Computed values

When the (101) surface of ordered In0.5Ga0.5Te (I4/mcm) (10.4 Å film) is calculated with HSE06 (remark: doubtful: it includes the strain energy of another functional's geometry), the surface energy is 0.3 J/m².
We ran HSE06 on the (100) surface of SrLaGe4 (I-4m2) (11.2 Å film) (remark: doubtful: it includes the strain energy of another functional's geometry) and found that its surface energy is 0.8 J/m².
When the (100) surface of Co2Pt2Ni3 (C2/m) (8.0 Å film) is calculated with EAM (force field), the surface energy is 2.5 J/m².
We ran BLYP+SOC on the (001) surface of MnSi2 (I4/mmm) (11.0 Å film) (remark: doubtful: it includes the strain energy of another functional's geometry) and found that its surface energy is 0.9 J/m².
We ran HSE06 on the (100) surface of Hf4ZrC2N3 (C2/m) (18.6 Å film) (remark: doubtful: it includes the strain energy of another functional's geometry) and found that its surface energy is 2.9 J/m².
When the (001) surface of Sr2SnS3 (C2/c) (7.9 Å film) is calculated with PET-OMat-S (machine-learned potential), the surface energy is 0.4 J/m².
When the (100) surface of Li2BaGeO4 (I-42m) (13.4 Å film) is calculated with SevenNet-0 (machine-learned potential), the surface energy is 0.8 J/m².
We ran PBEsol on the (100) surface of YFeCrSi2 (I-4m2) (5.8 Å film) and found that its surface energy is 2.2 J/m².
When the (11-20) surface of CoAuSn6 (R-3) (12.6 Å film) is calculated with r2SCAN, the surface energy is 0.6 J/m².
We ran HSE06 on the (0001) surface of RhCu2 (P-3m1) (18.8 Å film) (remark: doubtful: it includes the strain energy of another functional's geometry) and found that its surface energy is 1.5 J/m².
We ran LDA on the (100) surface of HfCuGeSi (P4/nmm) (11.1 Å film) (remark: doubtful: it includes the strain energy of another functional's geometry) and found that its surface energy is 2.2 J/m².
When the (100) surface of ScSeS (P21) (7.4 Å film) is calculated with r2SCAN+D3(BJ)-ATM (remark: doubtful: it includes the strain energy of another functional's geometry), the surface energy is 0.7 J/m².
When the (110) surface of Ir3PtAl4 (P4/mmm) (10.3 Å film) is calculated with PET-MAD-S 1.6 (machine-learned potential), the surface energy is 2.1 J/m².
When the (100) surface of K2HgSeTe (P21/m) (15.9 Å film) is calculated with r2SCAN+D3(BJ)-ATM, the surface energy is 0.2 J/m².
We ran HSE06 on the (110) surface of Ti8C2N3 (C2/m) (5.1 Å film) (remark: doubtful: it includes the strain energy of another functional's geometry) and found that its surface energy is 2.6 J/m².
We ran r2SCAN on the (100) surface of YZnNiGe2 (I-4m2) (8.0 Å film) and found that its surface energy is 1.4 J/m².
When the (100) surface of BaCuSn (P4/nmm) (11.7 Å film) is calculated with PET-OMAD-S (machine-learned potential), the surface energy is 0.6 J/m².
We ran PBEsol on the (10-10) surface of Y3MnAl3Si2 (P-62m) (11.8 Å film) (remark: not the ground state) and found that its surface energy is 1.5 J/m².
We ran r2SCAN on the (110) surface of Ag4CuIn (P4/mmm) (8.4 Å film) and found that its surface energy is 0.9 J/m².
We ran r2SCAN on the (11-20) surface of MgCuAs (P63mc) (8.2 Å film) and found that its surface energy is 0.9 J/m².
When the (101) surface of EuFe2Si2 (I4/mmm) (10.9 Å film) is calculated with HSE06 (remark: doubtful: it includes the strain energy of another functional's geometry), the surface energy is 1.2 J/m².
When the (11-20) surface of Co3Ni2 (R-3m) (7.3 Å film) is calculated with MEAM (force field), the surface energy is 2.0 J/m².
We ran MACE-MPA-0 (machine-learned potential) on the (11-20) surface of Cd3Zn2Se2Te3 (R3m) (8.7 Å film) and found that its surface energy is 0.2 J/m².
When the (110) surface of Y2PtAg (P4/mmm) (9.9 Å film) is calculated with PBEsol, the surface energy is 1.1 J/m².